Computed values

* In5AlSb6 (Pm): HSE06 calculated minimum direct energy gap 0.571 eV
* Ta8Mo (I4/mmm): EAM (force field) G_VRH 71.01 GPa, Hill-averaged Young's modulus 190.3 GPa, elastic stiffness c11 269.4 GPa, elastic stiffness c12 162.6 GPa, elastic stiffness c13 163.0 GPa, elastic stiffness c33 263.9 GPa